{"compound": "O-site vacancy in a low-density amorphous InGaZnO₄ model (5.53 g/cm³)", "system": "N = 168 atoms, sample 2, E_F − E_CBM = 0, with respect to ½O₂", "method": "DFT (r2SCAN)", "remark": "a learned potential made the glass; not checked against measurements", "formation energy of the most favorable site in the +2 charge state [eV]": 2.21, "formation energy of the most favorable site in the 0 charge state [eV]": 2.84}
{"compound": "oxygen vacancy near the a-Al₂O₃/a-In₃GaZn₂O₈ interface", "system": "1.4 Å deep in the a-In₃GaZn₂O₈ layer measured from interface 2, bonded to 1 Ga, 2 In and 1 Zn", "method": "hybrid DFT (HSE06)", "remark": "one site in one model; one charge is only metastable; the glass itself may hold the carrier; not converged with the cell's size; a lower structure may be missing; this method missed its lab check", "(+2/+1) charge transition level above the a-In₃GaZn₂O₈ VBM [eV]": 2.54, "depth of the (+2/+1) defect level below the conduction band edge of amorphous In₃GaZn₂O₈ [eV]": -0.28, "(+2/+1) charge transition level above the a-Al₂O₃ VBM [eV]": 3.04, "depth of the (+2/+1) defect level below the conduction band edge of amorphous Al₂O₃ [eV]": 2.39}
{"compound": "free-standing Hf₀.₅Zr₀.₅O₂ slab (parent phase: tetragonal P42/nmc, orientation: (101), cation layers: 3)", "system": "indices based on a 3.6 × 3.6 × 5.2 Å unit cell, layered Hf/Zr ordering, 4 adsorbed H₂O per face, 45 Å² surface cell", "method": "LDA on r2SCAN+rVV10 geometries", "remark": "not checked against measurements; it may have no barrier to the lower form; only metastable", "E_rel w.r.t. monoclinic P21/c bulk and H₂O(g) at 0 K [meV per cation]": -226.3}
{"compound": "a-InGaZnO (In:Ga:Zn = 1:1:4)", "system": "O atom (bonded to 2 In and 1 Zn; 3.16 Å from the defect) at an O vacancy (charge 0; the missing O was bonded to 4 Zn; nearest metals Zn at 1.7 Å, Zn at 1.8 Å, Zn at 2.0 Å, Zn at 2.1 Å and Zn at 2.8 Å)", "method": "HSE06 on r2SCAN geometries", "remark": "such values missed their lab check; a learned potential made the glass", "¹⁷O NMR quadrupolar coupling parameter C_Q [MHz]": 3.64}
{"compound": "titanium diboride", "space_group": "P6/mmm", "system": "Hᵢ migration, excluding tunneling effects, slowest principal axis of D, parallel to [001]", "method": "r2SCAN+rVV10 + harmonic transition-state theory on rescaled r2SCAN geometries and vibrations", "remark": "not checked against measurements", "base-10 logarithm of the diffusivity D (m²/s) at 100 °C": -27.5, "base-10 logarithm of the diffusivity D (m²/s) at 400 °C": -17.8, "base-10 logarithm of the diffusivity D (m²/s) at 800 °C": -13.4, "diffusion E_a (local Arrhenius slope, 400 °C) [eV]": 1.61, "log10 D_0 (D_0 in m²/s, T = 400 °C)": -5.8}
{"compound": "α-cristobalite SiO2(101) with 4.9 single silanols per nm²", "system": "ordered monolayer of the silanetriol C11H27NO3Si (O-H* + R-Si(OH)3 → O-Si(OH)2R* + H2O, R = 11-aminoundecyl)", "method": "optB88-vdW on rev-vdW-DF2 geometries", "remark": "this kind of calculation missed its lab check; the silanes aren't cross-linked", "surface coverage giving the lowest energy per molecule, out of 2.45 and 4.9 [molecules/nm²]": 2.45}
{"compound": "F on O's site in a stack of amorphous Al₂O₃ between Ru(0001) electrodes", "system": "in amorphous Al₂O₃, 8.2 Å from the outermost electrode layer at interface 1, site with 3 Al nearest neighbours, areal density 10.5×10¹³ cm⁻²", "method": "DFT (r2SCAN)", "remark": "one site in one model; includes another atom's leaving its site; the charge is unsure", "charge state q(E_F = E_F,electrode) [e]": 1}
{"compound": "gaseous RuH(PF3)4⁺", "system": "singlet, cation of: hydridotetrakis(trifluorophosphine)ruthenium", "method": "ωB97X-D3(BJ)", "ZPVE [eV]": 1.474}
{"compound": "AlCl₂F adsorbed on the Al-terminated (110) surface of γ-TiAl", "method": "detailed balance with unit sticking on optB88-vdW//rev-vdW-DF2", "remark": "the same calculation in rev-vdW-DF2 missed its lab check on binding energies", "base-10 logarithm of the desorption rate constant in s⁻¹ at 200 °C": -4.7, "base-10 logarithm of the desorption rate constant in s⁻¹ at 300 °C": -1.0, "base-10 logarithm of the desorption rate constant in s⁻¹ at 400 °C": 1.7}
{"compound": "one Sn adatom on free-standing monolayer 1T-PtSe₂ with one Pt vacancy", "method": "r2SCAN+rVV10", "remark": "this method missed its lab check; the atom pulls one of the sheet's from its place; a much deeper state that heals the lattice may be missing; a lower state that displaces an atom of the sheet isn't counted", "adsorption energy at the most stable site, relative to the isolated atom (positive = bound) [eV]": 3.94, "adsorption energy at the most stable site relative to bulk Sn, negative if more stable than the bulk [eV]": -0.55, "energy at the most stable site relative to an adatom on the pristine sheet [eV]": -2.31}
{"compound": "diamond cubic elemental silicon", "space_group": "Fd3̄m", "system": "Se–Se defect pair (Se_Si–Se_Si), spin-polarized, total moment 1 μB at charge state +1 and 0 μB at charge state 0", "method": "r2SCAN + one-dimensional multiphonon theory with HSE06 coupling", "remark": "depends on the cell's size; from an extrapolated curve; other routes probably dominate; such values missed their lab check badly, and real capture can be far faster", "direct multiphonon electron capture cross-section at 300 K, charge state +1 [cm²]": 1.7e-15}
{"compound": "Co", "space_group": "P63/mmc", "system": "under a constant hydrostatic pressure of 4 GPa, in tension along [2-1-10], other stresses relaxed, stress and strain counted from the hydrostatic state", "method": "DFT (PBEsol)", "interatomic distance for the most elongated Co–Co neighbor pair under 8.4% tensile strain [Å]": 2.649, "interatomic distance for the most elongated Co–Co neighbor pair under 10% tensile strain [Å]": 2.689}
{"compound": "zinc-blende gallium monophosphide", "system": "O on the P site, charge 0, spin 1/2, about C3v symmetry, nucleus: P with 4 Ga at 2.36 Å, 5.95 Å from the atom with the most spin, mean of 3 alike", "method": "DD-PBE0 on HSE06 geometries", "site spin magnetisation (Voronoi-cell integration) [electrons]": 0.017}
{"compound": "a-InGaO (In:Ga = 3:1)", "system": "O atom (bonded to 3 In and 1 Ga at 2.00 to 2.18 Å), quenched, defect-free, sample ID 1", "method": "DFT (r2SCAN)", "remark": "such values missed their lab check; a learned potential made the glass", "¹⁷O NMR quadrupolar coupling parameter C_Q [MHz]": -1.65, "EFG asymmetry parameter η": 0.77}
{"compound": "intermediate in the gas-phase ligand metathesis Al(C₂H₅)₃ + BH₃ → AlH(C₂H₅)₂ + BH₂CH₂CH₃", "system": "on the singlet surface, new bonds made with the old ones still present", "method": "ωB97M-V//ωB97X-D3(BJ)", "remark": "not checked against measurements", "ΔH(298 K) relative to separated reactants [kJ/mol]": -145.2}
{"compound": "antipolar orthorhombic (Pbca) Hf0.5Zr0.5O2 with Be on 6.25% of the cation sites and compensating vacancies on 3.12% of the O sites", "system": "stress-free, one quasi-random Hf15Zr15Be2O62 cell", "method": "DFT (r2SCAN)", "remark": "not checked against measurements", "pseudocubic lattice parameter, shortest axis [Å]": 5.042, "length of the middle pseudocubic axis [Å]": 5.097, "longest pseudocubic lattice constant [Å]": 5.217}
{"compound": "Hf(OiPr)4 adsorbed on Ru(0001), with a quarter layer of O in hcp hollows (2×2)", "system": "adsorbed as the whole molecule, 0.57 per square nanometre", "method": "rev-vdW-DF2", "d_min(Hf_ads-Ru_surf) [Å]": 2.80}
{"compound": "amorphous Ga-Zn oxide (Ga:Zn = 1:1)", "system": "Ga atom (bonded to 5 O; 2.82 Å from the defect) at an O vacancy holding one H (charge -1; as H on metal; the missing O was bonded to 3 Ga; nearest metals Ga at 1.8 Å, Ga at 1.9 Å, Ga at 2.3 Å, Zn at 3.1 Å and Zn at 3.2 Å)", "method": "DFT (r2SCAN)", "remark": "not checked against measurements; a learned potential made the glass; metals trap two of the electrons, and in HSE06 such forms are almost never as stable as charge +1; without the cell's charged background, about 0.2 eV higher per unit of positive charge; with the core hole its sign may differ", "initial-state ΔBE(Ga 1s) vs. the Ga mean in the defect-free film [eV]": 0.06, "initial-state ΔBE(Ga 1s) vs. the same atom without the defect [eV]": -0.02}
{"compound": "(111)-oriented NiSi₂–Cl–NiSi₂ sandwich with Si-terminated CaF2-structure leads and 8 interlayer atoms per nm²", "system": "stacking from bottom to top, close-packed rows parallel, leads aligned", "method": "DFT (r2SCAN)", "remark": "an idealized interface", "average net charge of the interlayer's chlorine atoms from Bader partitioning [e]": -0.76, "smallest distance between an chlorine atom and any silicon atom [Å]": 2.07, "smallest distance between an chlorine atom and any nickel atom [Å]": 3.63}
{"compound": "a-InGaZnO (In:Ga:Zn = 4:2:3)", "system": "O atom (bonded to 1 Ga and 3 Zn; 3.40 Å from the defect) at an O vacancy holding one H (charge -1; as H on metal; the missing O was bonded to 3 In; nearest metals In at 1.4 Å, In at 2.1 Å, In at 2.3 Å, Zn at 2.9 Å and Zn at 3.3 Å)", "method": "LAK on r2SCAN geometries", "remark": "such values missed their lab check; a learned potential made the glass; it may ionize in a larger cell; metals trap two of the electrons, and in HSE06 such forms are almost never as stable as charge +1", "¹⁷O NMR quadrupolar coupling parameter C_Q [MHz]": -3.61}
{"compound": "crystalline Mo", "space_group": "Im-3m", "system": "etch reaction Mo(s) + 2 Hhfac(g) → Mo(hfac)2(g) + H2(g)", "method": "RPBE//r2SCAN+rVV10", "remark": "only r2SCAN+rVV10 has a lab check's verdict; another spin state is close in energy", "ΔE_overall per atom removed [eV]": 1.35}
{"compound": "RhNiP", "space_group": "P6̄2m", "system": "after r2SCAN structural relaxation", "method": "hybrid DFT (HSE06)", "ballistic conductance per unit area across the (0001) plane [×10¹⁵ S/m²]": 0.387, "ballistic conductance per unit area across the (101̄0) plane [×10¹⁵ S/m²]": 0.365, "ballistic conductance per unit area across the (112̄0) plane [×10¹⁵ S/m²]": 0.364, "ballistic conductance per unit area across the (101̄1) plane [×10¹⁵ S/m²]": 0.379}
{"compound": "polar orthorhombic (Pca21) HfO₂ with Ce on 12.5% of the cation sites", "system": "(001)-oriented film, ε = +2% (biaxial), one Hf₂₈Ce₄O₆₄ special quasirandom structure, monodomain, x1 along the long cell axis, x3 along P referenced to fluorite", "method": "DFT-LDA", "remark": "not checked against measurements", "elastic modulus C44 [GPa]": 85, "elastic modulus C55 [GPa]": 76, "elastic modulus C66 [GPa]": 107}
{"compound": "4H-carborundum", "space_group": "P6₃mc", "system": "C–C defect pair (Cᵢ–Cᵢ), 4H polytype, charge +1, spin 1/2, about Cs symmetry, nucleus: C with 4 Si at 1.80 to 1.90 Å, 2.8 Å from the atom with the most spin, mean of 2 alike", "method": "hybrid DFT (HSE06)", "¹³C isotropic hyperfine parameter a_iso [MHz]": 18.3, "anisotropic ¹³C HFC A_aniso (A∥ = A_iso + 2A_aniso) [MHz]": 7.19, "site spin magnetisation (Voronoi-cell integration) [electrons]": 0.064, "PAW-sphere s spin population of the atom [electrons]": 0.004, "atomic p spin population ρ_p (PAW sphere) [electrons]": 0.037}